{"compound": "V2NbC2(11-20) surface", "space_group": "#166", "system": "7.5 Å film", "method": "LDA", "remark": "doubtful: it includes the strain energy of another functional's geometry", "surface energy σ [J/m^2]": 3.71}
{"compound": "In2B2As3Sb", "space_group": "Cm", "system": "(010) surface, 3.7 Å film", "method": "HSE06", "remark": "doubtful: it includes the strain energy of another functional's geometry", "surface energy σ [J/m^2]": 0.30}